DFT results

PBEsol ΔSCF on r2SCAN+rVV10 geometries run on bare α-Al2O3(0001), surface Al atom (bonded to 5 O; 1.5 Å below the adsorbate-free surface's top heavy atom) beside intact adsorbed hexafluoroacetylacetone (enol), coverage 0.73 per nm² (remark: its lab check passed, but had no case like this; its calibration, in a metal, may not carry over; at best metastable, as a reacted form is lower; a bond of the surface opens) finished: EB(Al 2p3/2) (adsorbate-free surface E_vac = 0, calibrated to one experimental line) = 78.77 eV